α-cristobalite SiO₂(101) surface with 4.9 single silanol groups per nm², loss peak (mostly the O-H stretch of hydrogen-bonded OH bonded to Si; the higher in wavenumber of 2 such) in the infrared difference spectrum (after less before, reacting groups only, field normal to the surface, 20 cm-1 line width) of the step Hf-O-H* + HfCl4 → Hf-O-HfCl3* + HCl (earlier: HfCl4 binds at O-H and loses Cl as HCl, then H2O replaces the grafted group's Cl with OH, releasing HCl (three times)), 1.6 nm² cell by r2SCAN+rVV10 (remark: not checked against measurements; the product may have lower forms) → IR int. loss (normalized per cell, height-matched single line) 380 km/mol